Q: What does PBEsol on HSE06 geometries give for La on Al's site next to interstitial O in alpha-Al2O3 (R-3c) (charge +1, spin 1/2, about C1 symmetry, nucleus: O with 4 Al at 1.86 to 2.02 Å, 2.34 Å from the atom with the most spin)?
A: The isotropic hyperfine interaction with the oxygen-17 nucleus is -16.1 MHz, the anisotropic ¹⁷O hyperfine coupling constant b (A∥ = a + 2b) is -17.9 MHz, the CQ(¹⁷O) is 1.50 MHz and the net unpaired spin inside the atomic Voronoi polyhedron is 0.109 electrons.

Task: estimate the hybrid DFT (HSE06) result for strontium substituting for hafnium neighboring strontium substituting for hafnium in ferroelectric orthorhombic hafnia (charge 0, spin 1, about C1 symmetry, nucleus: O with 1 O at 2.07 Å and 4 Hf at 2.16 to 2.27 Å, 2.07 Å from the atom with the most spin) (remark: the electron may be partly the host's own).
Answer: isotropic hyperfine interaction with the oxygen-17 nucleus -39.6 MHz, anisotropic ¹⁷O hyperfine coupling constant b (A∥ = a + 2b) -28.0 MHz, CQ(¹⁷O) -5.43 MHz, ηQ 0.38, net unpaired spin inside the atomic Voronoi polyhedron 0.339 electrons and s-orbital spin population in the atom's PAW sphere 0.012 electrons

Task: estimate the hybrid DFT (HSE06) result for an interstitial hydrogen atom neighboring magnesium substituting for hafnium in HZO (HfZrO4) (#7) (polar orthorhombic phase, Hf and Zr in alternate (001) planes, charge 0, spin 1/2, about C1 symmetry, nucleus: O with 1 Mg at 2.10 Å, 1 Hf at 2.27 Å and 1 Zr at 2.27 Å, with the most spin) (remark: this charge is never the stable one).
Answer: isotropic hyperfine interaction with the oxygen-17 nucleus -46.9 MHz, anisotropic ¹⁷O hyperfine coupling constant b (A∥ = a + 2b) -126 MHz, CQ(¹⁷O) -14.5 MHz, ηQ 0.04, net unpaired spin inside the atomic Voronoi polyhedron 0.849 electrons and s-orbital spin population in the atom's PAW sphere 0.012 electrons

Task: estimate the r2SCAN on HSE06 geometries result for an oxygen vacancy defect neighboring yttrium substituting for lanthanum in hexagonal lanthana (charge +1, spin 1/2, on the O site with 6 La at a mean 2.73 Å, about Cs symmetry, nucleus: O with 1 Y at 2.26 Å and 3 La at 2.37 to 2.50 Å, 3.65 Å from the atom with the most spin, mean of 2 alike) (remark: in a test radical the isotropic part was over 25% off the all-electron value).
Answer: isotropic hyperfine interaction with the oxygen-17 nucleus -6.55 MHz and anisotropic ¹⁷O hyperfine coupling constant b (A∥ = a + 2b) -1.87 MHz

Task: estimate the hybrid DFT (HSE06) result for a magnesium vacancy defect neighboring titanium substituting for magnesium in rock-salt magnesia (charge -1, spin 1/2, about Cs symmetry, nucleus: O with 5 Mg at 2.10 to 2.13 Å and 1 Ti at 2.17 Å, 2.17 Å from the atom with the most spin).
Answer: isotropic hyperfine interaction with the oxygen-17 nucleus 1.05 MHz, anisotropic ¹⁷O hyperfine coupling constant b (A∥ = a + 2b) -2.32 MHz, CQ(¹⁷O) -0.75 MHz, ηQ 0.05, net unpaired spin inside the atomic Voronoi polyhedron 0.017 electrons and integrated p spin density inside the atomic PAW sphere 0.004 electrons

Task: estimate the r2SCAN on HSE06 geometries result for vanadium (V, which isn't a vacancy) on Zr's site in monoclinic ZrO2 (P21/c) (charge +2, spin 1/2, about C1 symmetry, nucleus: O with 1 V at 1.85 Å and 3 Zr at 2.32 to 2.89 Å, 2.42 Å from the atom with the most spin) (remark: a lower, rearranged state exists; in a test radical the isotropic part was over 25% off the all-electron value).
Answer: isotropic hyperfine interaction with the oxygen-17 nucleus -27.6 MHz and anisotropic ¹⁷O hyperfine coupling constant b (A∥ = a + 2b) -20.3 MHz

Task: estimate the DD-PBE0 on HSE06 geometries result for N on O's site next to interstitial Li in alpha-quartz SiO2 (P3221) (charge +1, spin 1/2, about C1 symmetry, nucleus: O with 2 Si at 1.59 to 1.62 Å, 2.75 Å from the atom with the most spin).
Answer: isotropic hyperfine interaction with the oxygen-17 nucleus -1.93 MHz, anisotropic ¹⁷O hyperfine coupling constant b (A∥ = a + 2b) -4.29 MHz, CQ(¹⁷O) -5.36 MHz and net unpaired spin inside the atomic Voronoi polyhedron 0.021 electrons

Q: What does PBEsol on HSE06 geometries give for technetium substituting for titanium in rutile titania (#136) (charge -1, spin 1, about D2h symmetry, nucleus: O with 2 Ti at 1.87 to 1.94 Å and 1 Tc at 2.05 Å, 2.05 Å from the atom with the most spin, mean of 4 alike)?
A: The isotropic hyperfine interaction with the oxygen-17 nucleus is 0.23 MHz, the anisotropic ¹⁷O hyperfine coupling constant b (A∥ = a + 2b) is -2.75 MHz, the CQ(¹⁷O) is -2.57 MHz and the net unpaired spin inside the atomic Voronoi polyhedron is 0.044 electrons.

Q: What does r2SCAN on HSE06 geometries give for titanium substituting for yttrium in bixbyite yttria (charge 0, spin 1/2, on the Y site with 6 O at a mean 2.28 Å, about S6 symmetry, nucleus: O with 1 Ti at 2.15 Å and 3 Y at 2.28 to 2.32 Å, 2.15 Å from the atom with the most spin, mean of 6 alike) (remark: in a test radical the isotropic part was over 25% off the all-electron value)?
A: The isotropic hyperfine interaction with the oxygen-17 nucleus is -0.48 MHz and the anisotropic ¹⁷O hyperfine coupling constant b (A∥ = a + 2b) is -2.16 MHz.

Q: What does DD-PBE0 on HSE06 geometries give for sulfur substituting for oxygen in α-quartz germania (charge +1, spin 1/2, about C1 symmetry, nucleus: O with 2 Ge at 1.73 to 1.75 Å, 3.02 Å from the atom with the most spin) (remark: a lower, rearranged state exists)?
A: The isotropic hyperfine interaction with the oxygen-17 nucleus is -5.33 MHz, the anisotropic ¹⁷O hyperfine coupling constant b (A∥ = a + 2b) is -4.65 MHz, the CQ(¹⁷O) is -7.41 MHz and the net unpaired spin inside the atomic Voronoi polyhedron is 0.025 electrons.

Q: What does PBEsol on HSE06 geometries give for manganese substituting for titanium in antiferrodistortive STO (charge -1, spin 2, about C1 symmetry, nucleus: O with 1 Ti at 1.88 Å, 1 Mn at 1.98 Å and 4 Sr at 2.67 to 2.83 Å, 1.98 Å from the atom with the most spin) (remark: some of the distortion may be the host's own)?
A: The isotropic hyperfine interaction with the oxygen-17 nucleus is -3.34 MHz, the anisotropic ¹⁷O hyperfine coupling constant b (A∥ = a + 2b) is 0.45 MHz, the CQ(¹⁷O) is -2.01 MHz and the net unpaired spin inside the atomic Voronoi polyhedron is 0.034 electrons.

Task: estimate the DD-PBE0 on HSE06 geometries result for N on O's site next to S on O's site in wurtzite ZnO (P63mc) (charge +2, spin 1/2, about C1 symmetry, nucleus: O with 4 Zn at 1.96 to 1.99 Å, 3.05 Å from the atom with the most spin).
Answer: isotropic hyperfine interaction with the oxygen-17 nucleus -6.80 MHz, anisotropic ¹⁷O hyperfine coupling constant b (A∥ = a + 2b) -4.22 MHz, CQ(¹⁷O) -0.39 MHz and net unpaired spin inside the atomic Voronoi polyhedron 0.024 electrons

Task: estimate the hybrid DFT (HSE06) result for Mn on Ga's site in beta-Ga2O3 (C2/m) (charge -1, spin 5/2, on the Ga site with 6 O at a mean 2.00 Å, about Cs symmetry, nucleus: O with 3 Ga at 1.84 to 2.03 Å and 1 Mn at 2.25 Å, 2.25 Å from the atom with the most spin, mean of 3 alike).
Answer: isotropic hyperfine interaction with the oxygen-17 nucleus -7.86 MHz, anisotropic ¹⁷O hyperfine coupling constant b (A∥ = a + 2b) -1.29 MHz, CQ(¹⁷O) 3.74 MHz, ηQ 0.85, net unpaired spin inside the atomic Voronoi polyhedron 0.044 electrons and s-orbital spin population in the atom's PAW sphere 0.004 electrons

Task: estimate the r2SCAN on HSE06 geometries result for carbon substituting for oxygen in rutile stannic oxide (charge +3, spin 1/2, about C1 symmetry, nucleus: O with 3 Sn at 2.04 to 2.06 Å, 2.67 Å from the atom with the most spin) (remark: this charge is never the stable one; a lower, rearranged state exists; in a test radical the isotropic part was over 25% off the all-electron value).
Answer: isotropic hyperfine interaction with the oxygen-17 nucleus -22.7 MHz and anisotropic ¹⁷O hyperfine coupling constant b (A∥ = a + 2b) -9.01 MHz